Calculated properties

| Crystal | Space group | Theory | V/N [Å³/atom] |
|---|---|---|---|
| C7H12Ag3N3O6S | P-1 | r2SCAN+rVV10 | 9.8 |